Task: estimate the PET-MAD-S 1.6 (machine-learned potential) result for Be1 Cd6 S3 Te4 (space group R3m).
Answer: shear modulus (Hill average) 16.57 GPa, Young's modulus (Hill average) 44.53 GPa, elastic constant C11 71.38 GPa, elastic constant C12 34.65 GPa, elastic constant C13 32.14 GPa and elastic constant C33 87.64 GPa

Task: estimate the r2SCAN meta-GGA result for Hf1 Ni1 Pt2 (space group I4/mmm).
Answer: elastic constant C13 186.3 GPa, elastic constant C33 340.3 GPa, elastic constant C44 111.1 GPa, Poisson's ratio (Hill average) 0.319, longitudinal speed of sound in a polycrystal 4.549 km/s and transverse speed of sound in a polycrystal 2.346 km/s

Q: What does r2SCAN meta-GGA give for Co2 Cu1 Hf4 (space group R-3m) (uniaxial [0001] strain of +1.2%)?
A: The volume is 17.3 Å³ per atom.

Task: estimate the GGA-PBEsol result for Ni5 Pt4 (space group I4/m).
Answer: calculated band gap 0.00 eV

Task: estimate the DFT-LDA result for C14H8Fe2N6O4S4 (space group P-1) (at a pressure of 4 GPa).
Answer: largest spin moment on one atom 1.567 μB

Task: estimate the HSE06 hybrid DFT result for As1 Co1 La1 (space group I41md) (constrained to the LaPtAs lattice).
Answer: largest spin moment on one atom 1.752 μB

Task: estimate the HSE06 hybrid DFT result for Ge5 Rh10 Sn1 (space group Pm) (+3% biaxial (001) strain at constant perpendicular cell length).
Answer: density of states within about 0.4 eV of the Fermi level 0.399 states/eV per atom

Task: estimate the GGA-PBEsol result for N1 Si1 (space group Pnnm).
Answer: volume 12.6 Å³ per atom